DFT results

HSE06@PBE predicts that a sheet of Mo2S3Se [Pm] (2 layers) (remark: doubtful) has an ionization energy of 5.5 eV.

HSE06@PBE predicts that a two-dimensional (2D) nanosheet of monoclinic InSe [C2/m, no. 12] (2 ML) has a calculated Eg^dir of 2.314 eV. Experimentally, bulk InSe (rhombohedral, R3m) has a smallest direct gap of 1.35 eV.